Calculated properties

bare InP(111)A-(2×2), reaction Sb(CH3)3(g) → Sb(CH3)2* + CH3* (dissociative adsorption; Sb(CH3)2 goes to the P atom and CH3 to the In atom) at two bonded surface atoms (bare In and bare P), in-plane supercell area 1.80 nm²
functional: HSE06-D3(BJ)//r2SCAN+rVV10
remark: r2SCAN+rVV10 missed its lab check on barriers; a higher saddle may lie on the way; a spin crossing wasn't calculated; its electronic state is in doubt; the path was followed in a higher electronic state
activation energy with respect to the adsorbed reactant: 1.82 eV
saddle-point energy relative to the separated reactants: 0.86 eV
barrier for the back reaction out of an intermediate: 1.59 eV

α-AlF3(01-12) with one added AlF3 unit, ligand transfer F* + BCl3 → Cl* + BFCl2, which hands Cl to the added Al atom (originally bonded to 5 F; already with 1 Cl in place of as many F), 1.92 nm² cell
functional: ωB97M-V//r2SCAN+rVV10
remark: r2SCAN+rVV10 missed its lab check on barriers; a higher saddle may lie on the way; the barrier may be largely the molecule's release from another site; the saddle may be that of another motion
reaction barrier with respect to the adsorbed reactant: 1.33 eV
transition-state energy vs. reactants at infinite separation: 0.22 eV
Ea,rev (from the adsorbed products): 0.97 eV
overall activation barrier including product desorption (maximum energy increase from any state to a subsequent one): 1.33 eV

GaAs (001) (clean, c(4x4) alpha phase), reaction GaCl3(g) → GaCl2* + Cl* (dissociative adsorption; GaCl2 goes to the As atom and Cl to the Ga atom) at the two atoms of one dimer (bare Ga and bare As), central member of a block of dimers, supercell area 1.28 nm²
functional: rev-vdW-DF2//r2SCAN+rVV10
remark: r2SCAN+rVV10 missed its lab check on barriers
activation energy with respect to the adsorbed reactant: 0.37 eV
saddle-point energy relative to the separated reactants: -0.87 eV
reverse activation barrier Ea(rev): 0.06 eV

bare rutile SnO2(110), etch step *SnBr + HBr(g) → *SnBr-Br + H (on 1 O) (HBr splitting its H-Br bond; once the site has reacted with 1 HBr), 1.29 nm² cell
functional: rev-vdW-DF2//r2SCAN+rVV10
remark: not checked against measurements; a higher saddle may lie on the way; sensitive to the slab's thickness; the saddle covers only a later part of the step
reaction barrier measured from the adsorbed initial state: 0.25 eV
relative TS energy (separated reactants = 0): -0.09 eV
overall activation barrier ΔE‡ (largest uphill difference between any state and a subsequent one): 0.25 eV

Cu(110) clean surface, reaction N2H4 → NHNH2* + H* (dissociative adsorption), in-plane supercell area 1.08 nm²
functional: rev-vdW-DF2//r2SCAN+rVV10
remark: r2SCAN+rVV10 missed its lab check on barriers
activation energy with respect to the adsorbed reactant: 1.09 eV
saddle-point energy relative to the separated reactants: -0.14 eV
reverse activation barrier Ea(rev): 0.51 eV

clean (111) face of In₂O₃ in the bixbyite structure, etch step COF2(g) → COF (on 1 In and 1 O) + F (on 2 In), with the surface's In-O parted (COF2 breaking its C-F bond), A_cell = 1.78 nm²
functional: r2SCAN+rVV10
remark: not checked against measurements; no saddle was found
energy barrier measured from the path's initial state: 0.00 eV

Si(100)-(2×1), with one H on each dimer atom, etch step (*Si)2(*SiH)SiF + HF(g) → (*Si)(*SiH)SiF2 + *SiH (HF breaking the Si-Si back bond; doped with P; P in place of a subsurface Si, two bonds from the site), 1.18 nm² cell
functional: RPBE//r2SCAN+rVV10
remark: r2SCAN+rVV10 missed its lab check on barriers; a state is metallic, and so sensitive to the k-mesh; for very heavy doping, and the dopant's effect is uncertain by about 0.1 eV
reaction barrier measured from the adsorbed initial state: 1.62 eV
relative TS energy (separated reactants = 0): 1.56 eV
backward barrier: 1.74 eV

(0001) surface of β-Si₃N₄ covered with NH₂ (6.0 nm⁻²) and NH (6.0 nm⁻²), reaction Al-N-H* + SiH2I2 → Al-N-SiH2I* + HI (next cycle's ligand exchange; following N-H* + AlMe3 → N-AlMe2* + CH4 and then N-AlMe2* + NH3 → N-AlMe(NH2)* + CH4 and then N-AlMe(NH2)* + NH3 → N-Al(NH2)2* + CH4; the grafted Al is bonded to one N and two NH2 of the surface), A_cell = 1.50 nm²
functional: RPBE//r2SCAN+rVV10
remark: r2SCAN+rVV10 missed its lab check on barriers; a barrierless path may exist; a higher saddle may lie on the way; the saddle covers only a later part of the step
ΔE‡ relative to the adsorbed reactants: 0.79 eV
relative energy of the TS (separated reactants = 0): 0.08 eV
overall Ea (max. rise from any state to a later state, incl. desorption): 0.89 eV

α-cristobalite SiO2(101) with 4.9 OCH3 per nm², etch step (*O)3Si(OCH3) + HF(g) + HF(g) → (*O)3SiF + CH3OH(g) + HF(g) (HF replacing OCH3, with a second HF as the proton's relay), 1.63 nm² cell
functional: RPBE//r2SCAN+rVV10
remark: r2SCAN+rVV10 missed its lab check on barriers
reaction barrier measured from the adsorbed initial state: 1.33 eV
relative TS energy (separated reactants = 0): 0.82 eV
reverse barrier height measured from the adsorbed product state: 1.80 eV
overall Ea (max. rise from any state to a later one, incl. desorption): 1.33 eV

4H-SiC(0001) with H on all other sites, reaction H(g) + Cl* → HCl(g) (abstraction by a radical) at a surface Si atom, H on an adjacent Si, 0.98 nm² surface cell
functional: RPBE//r2SCAN+rVV10
remark: r2SCAN+rVV10 missed its lab check on barriers
activation energy with respect to the adsorbed reactant: 0.38 eV
saddle-point energy relative to the separated reactants: 0.41 eV
activation energy of the reverse reaction starting from the adsorbed products: 0.58 eV

clean InN(0001)-2×2 with In adatoms, reaction Si2H6(g) → SiH3* + SiH3* (dissociative adsorption; SiH3 goes to the In adatom and SiH3 to the In rest atom) at an adatom and the nearest rest atom (bare In and bare In), 1.30 nm² cell
functional: r2SCAN+rVV10
remark: this method missed its lab check on barriers; a lower path may exist; its electronic state is in doubt; the surface has already gained unpaired spins
activation energy with respect to the adsorbed reactant: 1.06 eV
Ea,overall (largest energy increase from any state to a later one): 1.06 eV

hydroxylated hexagonal La₂O₃(0001) (10.0 OH nm⁻²), reaction O-AlEt2* + H2O → O-AlEt(OH)* + C2H6 (co-reactant's ligand exchange; following O-H* + AlEt3 → O-AlEt2* + C2H6; the grafted Al is bonded to one O and one OH of the surface), in-plane supercell area 1.20 nm²
functional: RPBE//r2SCAN+rVV10
remark: r2SCAN+rVV10 missed its lab check on barriers; a higher saddle may lie on the way; the barrier may be largely the molecule's release from another site; the saddle covers only a later part of the step
activation energy with respect to the adsorbed reactant: 1.39 eV
saddle-point energy relative to the separated reactants: 1.17 eV

Pd(111) with 1.0 Br per nm² on its terrace, etch step *Pd + *Br → PdBr(g) (the Pd is an adatom, and takes Br from the terrace), 1.05 nm² cell
functional: r2SCAN+rVV10
remark: not checked against measurements; a higher saddle may lie on the way; r2SCAN+rVV10's magnetism here may be an artefact
barrier height: 0.14 eV
Ea,rev (from the adsorbed products): 0.13 eV

bare InAs(110) facet, reaction N2H4 → NHNH2* + H* (dissociative adsorption), in-plane supercell area 1.57 nm²
functional: rev-vdW-DF2//r2SCAN+rVV10
remark: r2SCAN+rVV10 missed its lab check on barriers
activation energy with respect to the adsorbed reactant: 1.84 eV
saddle-point energy relative to the separated reactants: 0.76 eV
reverse activation barrier Ea(rev): 0.23 eV

amorphous Ta2O5 with 4.7 OH per nm², reaction O-H* + O-Zr(C5H5)(NMe2)2* → (O)2Zr(C5H5)(NMe2)* + HNMe2 (later ligand exchange; following O-H* + ZrCp(NMe2)3 → O-Zr(C5H5)(NMe2)2* + HNMe2; the grafted Zr is bonded to one O of the surface; one surface proton has also moved), 1.27 nm² cell
functional: RPBE//r2SCAN+rVV10
remark: r2SCAN+rVV10 missed its lab check on barriers; a higher saddle may lie on the way; one patch of a glass that a learned potential made; the forward barrier counts from a state in which a bond has already changed; the saddle covers only a later part of the step; the saddle may be that of another motion; the starting surface has a lower form
activation barrier from the start of the path: 0.25 eV
effective energy barrier including the desorption step (largest climb from any state to any later state): 0.25 eV

hydroxylated monoclinic HfO2(-111), with 2.3 terminal OH, 2.3 bridging OH and 2.3 H2O per nm², reaction O-H* + SiCl4 → O-SiCl3* + HCl (first ligand exchange), 1.31 nm² cell
functional: HSE06-D3(BJ)//r2SCAN+rVV10
remark: r2SCAN+rVV10 missed its lab check on barriers; a higher saddle may lie on the way; other bonds change too; the saddle covers only part of the step
ΔE‡ relative to the adsorbed reactants: 0.81 eV
relative energy of the TS (separated reactants = 0): -0.31 eV
overall Ea (max. rise from any state to a later state, incl. desorption): 1.63 eV